Simulation summary

## reaction HfH(NH2)(Cp)* → HfH(Cp)* + NH2* on Hf/N-terminated HfN(100)
rev-vdW-DF2 results
Hf–N distance in the transition state, breaking bond: 3.11 Å
ν‡ (magnitude of the imaginary frequency, fixed slab): 213 cm-1
net Bader charge of the adsorbate at the transition state: -0.70 e
zero-point energy contribution to the forward activation barrier: -0.04 eV